Simulation summary

## Ta3CSb (Cmcm)
DFT-r2SCAN results
elastic constant (C11): 265 GPa
elastic constant (C12): 118 GPa
elastic constant (C13): 140 GPa
elastic constant (C22): 193 GPa
elastic constant (C23): 186 GPa
elastic constant (C33): 399 GPa

## Ba2ZnIn3 (Cm)
DFT-r2SCAN results
elastic constant (C44): 27.6 GPa
elastic constant (C55): 15.6 GPa
elastic constant (C66): 27.3 GPa
elastic constant (C15): -5.1 GPa
elastic constant (C25): 3.1 GPa
elastic constant (C35): -7.7 GPa

## Cs2Al2O(PO4)2 (P-1)
DFT-r2SCAN results
elastic constant (C45): -0.7 GPa
elastic constant (C46): -1.0 GPa
elastic constant (C56): -6.1 GPa

## NaGa4 (I4/mmm)
DFT-r2SCAN results
elastic constant (C11): 82.7 GPa
elastic constant (C12): 34.3 GPa
elastic constant (C13): 25.0 GPa
elastic constant (C33): 138 GPa
elastic constant (C44): 22.2 GPa
elastic constant (C66): 20.0 GPa

## Ba2Co2ClF7 (P21/m)
r2SCAN+U results
elastic constant (C11): 88.5 GPa
elastic constant (C12): 44.0 GPa
elastic constant (C13): 38.0 GPa
elastic constant (C22): 118 GPa
elastic constant (C23): 50.7 GPa
elastic constant (C33): 112 GPa

## ordered BiGa0.5Al0.5O3 (P21/c)
DFT-r2SCAN results
elastic constant (C11): 316 GPa
elastic constant (C12): 127 GPa
elastic constant (C13): 158 GPa
elastic constant (C22): 267 GPa
elastic constant (C23): 130 GPa
elastic constant (C33): 289 GPa

## Cr2Ti3Nb(PO4)6 (P1)
r2SCAN+U results
elastic constant (C11): 194 GPa
elastic constant (C12): 107 GPa
elastic constant (C13): 93.5 GPa
elastic constant (C22): 205 GPa
elastic constant (C23): 99.8 GPa
elastic constant (C33): 195 GPa

## Al2Te2Se (Imm2)
r2SCAN+rVV10 results
elastic constant (C11): 75.8 GPa
elastic constant (C12): 5.6 GPa
elastic constant (C13): 17.2 GPa
elastic constant (C22): 82.6 GPa
elastic constant (C23): 18.6 GPa
elastic constant (C33): 37.6 GPa

## (C6H8N2)(C6I2F4) (P-1)
r2SCAN+rVV10 results
elastic constant (C45): 6.1 GPa
elastic constant (C46): -2.8 GPa
elastic constant (C56): -3.3 GPa

## C17H16OS (P-1)
r2SCAN+rVV10 results
elastic constant (C44): 7.6 GPa
elastic constant (C55): 6.3 GPa
elastic constant (C66): 2.8 GPa
elastic constant (C14): -0.5 GPa
elastic constant (C15): 0.1 GPa
elastic constant (C16): 1.2 GPa

## La6GeBi2Te3 (C2/m)
r2SCAN+rVV10 results
elastic constant (C44): 61.2 GPa
elastic constant (C55): 25.8 GPa
elastic constant (C66): 21.7 GPa
elastic constant (C15): 18.3 GPa
elastic constant (C25): -9.2 GPa
elastic constant (C35): -6.7 GPa

## lanthanum diphosphide (Cc)
DFT-r2SCAN results
elastic constant (C44): 43.7 GPa
elastic constant (C55): 44.8 GPa
elastic constant (C66): 45.1 GPa
elastic constant (C15): 1.9 GPa
elastic constant (C25): 1.7 GPa
elastic constant (C35): -3.0 GPa

## Sr3Pd2P4 (C2/m)
DFT-r2SCAN results
elastic constant (C11): 122 GPa
elastic constant (C12): 43.9 GPa
elastic constant (C13): 51.7 GPa
elastic constant (C22): 143 GPa
elastic constant (C23): 49.0 GPa
elastic constant (C33): 138 GPa

## CsAgPSe3 (P21/c)
r2SCAN+rVV10 results
elastic constant (C44): 12.9 GPa
elastic constant (C55): 6.0 GPa
elastic constant (C66): 8.0 GPa
elastic constant (C15): -6.4 GPa
elastic constant (C25): 1.8 GPa
elastic constant (C35): 1.4 GPa

## Ga2V3O8 (C2/c)
r2SCAN+U results
elastic constant (C46): 0.1 GPa

## La3Zn4Ga4 (Immm)
DFT-r2SCAN results
elastic constant (C44): 50.2 GPa
elastic constant (C55): 44.3 GPa
elastic constant (C66): 44.9 GPa